Simulation summary

Task: estimate the PBEsol on r2SCAN+rVV10 geometries result for substitutional Yb on the Ga site at the 180° domain wall lying in the (101̄0) plane of wurtzite GaN (the zigzag inversion boundary IDB*, charge 0, one defect per 99 Å² of wall) (remark: not checked against measurements).
Answer: defect binding energy at the domain wall, where positive values favour binding 0.106 eV and defect energy offset between the two domains, magnitude 0.000 eV

Task: estimate the PBEsol on r2SCAN+rVV10 geometries result for an O vacancy at the 180° domain wall on (010) in polar orthorhombic (Pca2₁) HfO₂ (with the tetragonal pattern kept and the polar layers in register, at -1% biaxial strain across the polar axis, charge +2, defect at (0.25, 0.75, 0.25) of the non-polar parent's cell, 3-fold O site, one defect per 53 Å² of wall) (remark: not checked against measurements; the wall slides freely from some places; the wall is held partway through a step, so it depends on the defects' spacing; uncorrected for its images' field, which can attract the wall).
Answer: defect binding energy at the domain wall, where positive values favour binding 0.591 eV

Task: estimate the PBEsol on r2SCAN+rVV10 geometries result for substitutional Ta on the Al site at the 180° domain wall lying in the (101̄0) plane of wurtzite AlN (the zigzag inversion boundary IDB*, charge +2, one defect per 93 Å² of wall) (remark: not checked against measurements; uncorrected for its images' field, which can attract the wall).
Answer: defect binding energy at the domain wall, where positive values favour binding 0.114 eV and defect energy offset between the two domains, magnitude 0.000 eV

Q: What does LDA on r2SCAN+rVV10 geometries give for substitutional hafnium at the Zr site in the 180° polarization domain wall lying on (110) in Pca2_1 Hf₀.₅Zr₀.₅O₂ (with the tetragonal pattern reversed and the polar layers in register, cations ordered in planes that alternate along c, charge 0, defect at (0, 0.5, 0.5) of the non-polar parent's cell, one defect per 74 Å² of wall) (remark: not checked against measurements)?
A: The defect binding energy at the domain wall, where positive values favour binding is 0.006 eV and the defect energy offset between the two domains, magnitude is 0.000 eV.

Task: estimate the PBEsol on r2SCAN+rVV10 geometries result for Al dopant on the Ti sublattice at the (100)-plane 180° domain wall in tetragonal BaTiO₃ (with a and b clamped to SrTiO3, charge -1, defect at (0.5, 0.5, 0.5) of the non-polar parent's cell, one defect per 65 Å² of wall) (remark: not checked against measurements; uncorrected for its images' field, which can attract the wall).
Answer: defect binding energy at the domain wall, where positive values favour binding 0.011 eV and defect energy offset between the two domains, magnitude 0.001 eV

Q: What does r2SCAN+rVV10 give for O-bound H⁺ at the 180° DW on (010) in o-HfO₂ (Pca2_1) (with the tetragonal pattern reversed and the polar layers in register, which is locally Pbca, charge +1, defect at (0.25, 0.75, 0.25) of the non-polar parent's cell, 3-fold O site, one defect per 53 Å² of wall) (remark: not checked against measurements; uncorrected for its images' field, which can attract the wall)?
A: The defect binding energy at the domain wall, where positive values favour binding is 0.012 eV and the defect energy offset between the two domains, magnitude is 0.000 eV.

Task: estimate the LDA on r2SCAN+rVV10 geometries result for substitutional Ca on the Al site at the 180° domain wall lying in the (112̄0) plane of wurtzite AlN (the armchair inversion boundary, charge -1, one defect per 107 Å² of wall) (remark: not checked against measurements; uncorrected for its images' field, which can attract the wall).
Answer: defect binding energy at the domain wall, where positive values favour binding 0.054 eV and defect energy offset between the two domains, magnitude 0.000 eV

Q: What does HSE06 on r2SCAN+rVV10 geometries give for O-bound H⁺ at the 180° DW on (010) in o-Hf₀.₅Zr₀.₅O₂ (Pca2_1) (with the tetragonal pattern reversed and the polar layers in register, which is locally Pbca, cations ordered in planes that alternate along c, charge +1, defect at (0.25, 0.75, 0.25) of the non-polar parent's cell, 3-fold O site, one defect per 53 Å² of wall) (remark: not checked against measurements; uncorrected for its images' field, which can attract the wall)?
A: The defect binding energy at the domain wall, where positive values favour binding is 0.018 eV and the defect energy offset between the two domains, magnitude is 0.002 eV.

Task: estimate the LDA on r2SCAN+rVV10 geometries result for an O vacancy at the 180° domain wall on (010) in polar orthorhombic (Pca2₁) ZrO₂ (with the tetragonal pattern reversed and the polar layers in register, which is locally Pbca, charge +2, defect at (0.25, 0.25, 0.25) of the non-polar parent's cell, 4-fold O site, one defect per 54 Å² of wall) (remark: not checked against measurements; uncorrected for its images' field, which can attract the wall).
Answer: defect binding energy at the domain wall, where positive values favour binding -0.002 eV and defect energy offset between the two domains, magnitude 0.002 eV

Task: estimate the r2SCAN on r2SCAN+rVV10 geometries result for substitutional silicon at the Hf site in the 180° polarization domain wall lying on (010) in Pca2_1 HfO₂ (with the tetragonal pattern reversed and the polar layers in register, which is locally Pbca, charge 0, defect at (0, 0, 0) of the non-polar parent's cell, one defect per 53 Å² of wall) (remark: not checked against measurements).
Answer: defect binding energy at the domain wall, where positive values favour binding 0.009 eV and defect energy offset between the two domains, magnitude 0.000 eV

Q: What does r2SCAN on r2SCAN+rVV10 geometries give for substitutional yttrium at the Zr site in the 180° polarization domain wall lying on (100) in Pca2_1 ZrO₂ (with the tetragonal pattern kept and the polar layers in register, charge -1, defect at (0, 0, 0) of the non-polar parent's cell, one defect per 51 Å² of wall) (remark: not checked against measurements; the fixed cell favours places midway through a step; uncorrected for its images' field, which can attract the wall)?
A: The defect binding energy at the domain wall, where positive values favour binding is 0.063 eV.

Q: What does r2SCAN+rVV10 give for the aluminum impurity occupying the titanium site at a head-to-tail 90° domain wall parallel to (101) in the tetragonal phase of PbTiO₃ (charge -1, defect at (0.5, 0.5, 0.5) of the non-polar parent's cell, one defect per 89 Å² of wall) (remark: not checked against measurements; the periodic cell distorts the wall's potential step; uncorrected for its images' field, which can attract the wall)?
A: The defect binding energy at the domain wall, where positive values favour binding is 0.102 eV and the defect energy offset between the two domains, magnitude is 0.000 eV.

Q: What does r2SCAN+rVV10 give for substitutional gadolinium at the Zr site in the 180° polarization domain wall lying on (010) in Pca2_1 ZrO₂ (with the tetragonal pattern reversed and the polar layers in register, which is locally Pbca, charge -1, defect at (0, 0, 0) of the non-polar parent's cell, one defect per 54 Å² of wall) (remark: not checked against measurements; uncorrected for its images' field, which can attract the wall)?
A: The defect binding energy at the domain wall, where positive values favour binding is 0.053 eV and the defect energy offset between the two domains, magnitude is 0.001 eV.

Task: estimate the r2SCAN on r2SCAN+rVV10 geometries result for a proton bound to O at the 180° domain wall on (11-20) in R3c LiTaO3 (the Y wall, charge +1, defect at (0.25, 0.625, 0.875) of the non-polar parent's rhombohedral cell, one defect per 81 Å² of wall) (remark: not checked against measurements; a deeper place may be missing; uncorrected for its images' field, which can attract the wall).
Answer: defect binding energy at the domain wall, where positive values favour binding 0.084 eV

Task: estimate the PBEsol on r2SCAN+rVV10 geometries result for a 180° domain wall on (101̄0) in wurtzite-type GaN containing a Ga vacancy (the zigzag inversion boundary IDB*, charge -3, one defect per 99 Å² of wall) (remark: not checked against measurements; uncorrected for its images' field, which can attract the wall).
Answer: defect binding energy at the domain wall, where positive values favour binding 0.614 eV and defect energy offset between the two domains, magnitude 0.000 eV

Q: What does PBEsol on r2SCAN+rVV10 geometries give for substitutional C on the N site at the 180° domain wall lying in the (213̄0) plane of wurtzite AlN (an IDB* with a kink every 2½ cells, whose step moves those kinks, at +4% biaxial strain across the polar axis, charge -1, one defect per 83 Å² of wall) (remark: not checked against measurements; uncorrected for its images' field, which can attract the wall)?
A: The defect binding energy at the domain wall, where positive values favour binding is 0.062 eV and the defect energy offset between the two domains, magnitude is 0.000 eV.